Calculated properties

crystal  symmetry  system  functional  remark  result
Ca4PtAu  P4/mmm  (101) surface, 12.1 Å film  PBEsol  -  surface energy σ 0.5 J/m2
rhombohedral In3Se  R-3m, No. 166  (10-10) face, film thickness 3.4 Å  HISS  doubtful  near-Fermi-level density of states (DOS, window half-width ≈ 0.2 eV) 0.303 states/eV per atom